Computed values

HSE06 run on TiPd (P4/mmm), (110) facet, thickness t = 21.7 Å finished: calculated VBM–CBM gap = 0.0 eV